First-principles data

* gaseous MnMe, name: methylmanganese: r²SCAN-D4//ωB97X-D3(BJ) (remark: not checked against measurements; a ground state's spin is unsure) adiabatic ionization potential 6.56 eV, EA (vertical) 0.73 eV, EA_ad 0.75 eV
* amorphous InGaZnO4 of low density (4.75 g/cm³), In atom (with a share of the trapped electrons; neighbours O at 2.13, 2.20, 2.25 and 2.26 Å; nearest metal Zn at 2.61 Å; 2.6 Å from the defect) at interstitial H (charge -1; as a hydroxyl; nearest metals Zn at 2.3 Å, Ga at 2.3 Å, In at 2.6 Å, In at 2.8 Å and In at 2.8 Å): r2SCAN (remark: such values missed their lab check, which had only other elements; a learned potential made the glass; it may ionize in a larger cell; metals trap two of the electrons, and in HSE06 such forms are almost never as stable as charge +1; includes a lasting rearrangement of the glass) QCC C_Q for In-115 -242 MHz, electric field gradient asymmetry parameter 0.60
* the transition state of the gas-phase ligand exchange Ir(EtCp)(chd) + AlCl3 → Ir(chd)Cl + Al(EtCp)Cl2, singlet path, step 1 of 2; chd: 1,3-cyclohexadiene: ωB97X-D3(BJ) absolute frequency of the imaginary mode 76 cm⁻¹, sum of Hirshfeld charges on the atoms of the first reactant 0.34 e
* 3C-silicon carbide, silicon-site cobalt, in its lowest form at each charge: HSE06 (remark: not checked against measurements) hydrostatic strain-induced shift in formation energy for charge state q = 0 at ΔV/V = -1.5% 25 meV, hydrostatic strain-induced shift in formation energy for charge state q = 0 at ΔV/V = +1.5% -28 meV, E_f(ε) − E_f(0) for charge state q = 0, biaxial strain ε = -2% in the (001) plane, most favorable orientation -161 meV, E_f(ε) − E_f(0) for charge state q = 0, biaxial strain ε = +2% in the (001) plane, most favorable orientation -150 meV, formation energy at -1% strain under [110] uniaxial stress relative to the unstrained crystal, charge state 0, energetically most favourable orientation -39 meV
* hcp Ru(0001) / 7.1 Cl atoms per nm² / fcc Rh(111) junction, listed from the bottom up, strained by up to 0.3%, close-packed rows parallel: LAK + Landauer transport (remark: the same calculation in r2SCAN missed its lab check on sharp joins of pure metals; an idealized interface) AR 1.24 fΩ m², R̄ (incident from bottom Ru) 67.0 %, R̄ (incident from top Rh) 74.3 %, area-normalized Landauer conductance 0.5695 ×10¹⁵ S/m²
* β-silicon nitride, silicon-site yttrium: HSE06 (remark: the host's gap may be too narrow; not checked against measurements) ε(0/1-) − Ev 0.76 eV, Ec − ε(0/1-) 5.01 eV
* the gas-phase reaction Be(NMe2)2 → BeH(NMe2) + MeN=CH2: transition-state theory on ωB97M-V//PBE0-D3(BJ) (remark: not checked against measurements; the saddle lies below the separated products) log10(k∞/s⁻¹) at 200 °C -5.2, log10(k∞/s⁻¹) at 300 °C -1.8, log10(k∞/s⁻¹) at 400 °C 0.5
* methylated amorphous SiO2 (a model of SiOCH), with 2.8 Si-CH3 and 1.4 OH per nm², NH3 adsorbed on a full inhibitor layer of (dimethylamino)trimethylsilane (bound by SiMe3(NMe2) + H* → SiC3H9* + C2H7N; 0.7 per nm²), 1.45 nm² cell: ωB97M-V//r²SCAN+rVV10 (remark: r2SCAN+rVV10 missed its lab check on layers' densities and losses; one patch of a glass that a learned potential made; the slab may have a lower form) molecular adsorption energy, E(surface + molecule) − E(surface) − E(molecule) -0.36 eV
* one Mg atom on free-standing pristine monolayer 1H-WSe2, at the transition state for passing through: r²SCAN+rVV10 out-of-plane distance from the centre plane of the sheet 0.68 Å, electrons lost by Mg according to Bader charge analysis 1.60 e, m_Hirshfeld(Mg) 0.08 Bohr magnetons, M_tot 0 Bohr magnetons, shortest magnesium–selenium distance 2.31 Å, shortest magnesium–tungsten distance 2.53 Å
* bond cleavage in Al(CH3)2Cl* yielding Al(CH3)Cl* and CH3* on the Al-terminated θ-CuAl2(001) facet with a pre-existing Cu adlayer of 21.9 atoms per nm², 1.46 nm² cell: rev-vdW-DF2 (remark: the layer has a lower arrangement that the search missed; the barrier may be too high, as the path starts above the reactants' lowest state; the surface itself rearranges; counts from the reactant's rearranged layer; the top may be too high, as its layer is in a higher form than the reactant's; the layer is metastable) Al-C bond length in the transition state (breaking bond) 2.46 Å, rigid-slab imaginary frequency at the first-order saddle point, given as a positive number 106 cm⁻¹, net Bader charge of the adsorbate at the transition state 0.17 e, ΔZPE‡ (forward) -0.02 eV
* gas-phase ligand-exchange reaction IrF6 + BH3 → IrHF5 + BH2F: PBE0-D3(BJ)//ωB97X-D3(BJ) (remark: not checked against measurements; DFT didn't confirm the whole path; strong spin-orbit coupling is left out) transition-state enthalpy at 298 K (relative to the separated reactants, quartet path, step 2 of 2) -30.7 kJ/mol
* Pmmn Cu3Al(100) with one adsorbed C atom per cell, 92 Å² surface cell, with the a axis shorter than b: r²SCAN + Boltzmann transport (remark: this method missed its lab check on pure metals) diffusivity of surface scattering, 1 - p (0 if perfectly specular) 0.547, one surface's contribution to (ρ − ρ0)d in a thick film, averaged over all current directions 9.16 μΩ cm nm, Δρ·d per surface, thick-film limit, I ∥ [001] 8.30 μΩ cm nm, Δρ·d per surface, thick-film limit, I ∥ [010] 10.02 μΩ cm nm, diffuse scattering cross-section per defect, σ_diff 40.7 Å², increase in ρt over the clean surface, normalized to 1 defect per nm² 6.80 μΩ cm nm
* Ti-alloyed polar Pca2₁ Hf0.5Zr0.5O2 with Ti on 6.25% of cation sites, (111) film at +3% biaxial strain, one quasi-random Hf15Zr15Ti2O64 cell, uniform polarization reversal with the polar and spacer layers swapping roles: LDA (remark: not checked against measurements) energy difference between the reversed and initial states at fixed dopant positions 0.0 meV per formula unit, Ps = ΔP/2 along the c axis 44.4 μC cm⁻²
* Ru(0001) (clean surface), reaction RuO4 → RuO3* + O* at a full inhibitor layer of bis(dimethylamino)dimethylsilane (bound by SiMe2(NMe2)2 → SiC6H17N2* + ½ H2; 1.9 per nm²), 1.57 nm² cell, gas at 10 Pa: transition-state theory on r²SCAN+rVV10 (remark: not checked against measurements; from a constrained structure, not a true saddle; the inhibitors move aside, over an unknown barrier; with estimated vibrations) log10 of the reactive sticking coefficient at 250 °C 0.0
* Rh (Fm-3m), cleavage through a sheet of Si on Rh sites in the (111) plane, 4.0 Si per nm² or 1 per 4 primitive cells of the plane, neutral cell, cut between atomic planes 2.19 Å apart: PBEsol on rescaled r²SCAN geometries (remark: not checked against measurements) energy per unit cross-sectional area to cleave into two relaxed surfaces 4.60 J m⁻²
* SiO2 on Si3N4, Si atom (bonded to 1 O at 1.61 Å and 3 N at 1.69 to 1.72 Å; at the interface) in a stack: HSE06 ΔSCF (remark: atoms' shifts narrowly missed their lab check; one small model of the interface; the frozen core made Si's shifts 12% too large in test molecules) Si 2p core-level shift with respect to the mean binding energy in the a-Si3N4 interior 0.10 eV
* SiO2 on strained Si0.5Ge0.5(001), lattice-matched in-plane to Si, Si dangling bond (backed by two Si and one Ge, a model of the Pb1 centre) near the interface, 1.0 Å into the Si0.5Ge0.5 from interface 1: HISS (remark: one site in one model; one charge is only metastable; the same calculation in HSE06 failed its lab check on Si and SiC) Et − Ev (+1/0), Si0.5Ge0.5 -0.29 eV
* zircon (ZrSiO4), zirconium-site bismuth: r²SCAN with HSE06 band edges (remark: spin-orbit coupling matters here, and is left out; the host's gap may be too narrow; this method missed its lab check) ε(1+/0) − Ev 1.78 eV, Ec − ε(1+/0) 4.67 eV, ε(0/1-) − Ev 2.09 eV, Ec − ε(0/1-) 4.36 eV
* a Si dangling bond (backed by three Si) near the interface of HfSiO4 on Si(001), 0.7 Å into the Si from interface 1, the upper (001) face of Si against HfSiO4: HSE06 (remark: one site in one model; this method failed its lab check) effective electron correlation energy, U_eff, of the defect in charge state 0 0.82 eV
* amorphous Ta2O5 with 4.7 OH per nm², tetrakis(dimethylamido)hafnium adsorbed on a full inhibitor layer of acetylacetone (enol) (bound by Hacac + OH* → C5H7O2* + H2O; 3.1 per nm²), less one molecule per cell,, 1.27 nm² cell: ωB97M-V//r²SCAN+rVV10 (remark: not checked against measurements; one patch of a glass that a learned potential made; the slab has a lower form) molecular adsorption energy, E(surface + molecule) − E(surface) − E(molecule) -0.91 eV
* a single Ir adatom on two layers of pseudomorphic Cu on Ir(111): transition-state theory on PBEsol (remark: not checked against measurements; the adatom is metastable, as it's lower once it enters or rearranges the surface; it's partly embedded in the top layer; the added element's arrangement is assumed; the prefactor is assumed, and may be tenfold off) adatom hop rate per path along the easy diffusion direction at 25 °C 20000 s⁻¹, adatom hop rate per path along the easy diffusion direction at 100 °C 1.3e+06 s⁻¹, adatom hop rate per path along the easy diffusion direction at 250 °C 1.6e+08 s⁻¹, adatom hop rate per path along the easy diffusion direction at 400 °C 2.4e+09 s⁻¹
* amorphous HfO2 with 6.7 OH/nm², reaction O-H* + Hf(OtBu)4 → O-Hf(OtBu)3* + tBuOH (Hf(OtBu)4 = tetrakis(tert-butoxo)hafnium) at a full inhibitor layer of (dimethylamino)trimethylsilane (bound by SiMe3(NMe2) + H* → SiC3H9* + C2H7N; 2.5 per nm²), 1.19 nm² cell: ωB97M-V//r²SCAN+rVV10 (remark: not checked against measurements; a surface atom is drawn up, over an unknown barrier; one patch of a glass that a learned potential made; the top may be a constrained point on the way into the layer) transition-state energy relative to the separated reactants 0.21 eV, ΔETS, inhibited minus uninhibited surface, each at its best site 2.33 eV
* dititanium nitride (#136), vacancy-mediated migration of platinum, on Ti's site, paired with a vacancy of Ti: PBEsol on r²SCAN geometries (remark: the same calculation in r2SCAN missed its lab check) diffusion activation energy at constant vacancy concentration 1.61 eV
* V_O with added Cl near the a-SiO2/a-InGaZnO4 interface (model 2), 6.6 Å into the amorphous InGaZnO4 from interface 1: HISS (remark: one site in one model; shallow levels aren't counted) only stable charge state within the gap of amorphous InGaZnO4 1 e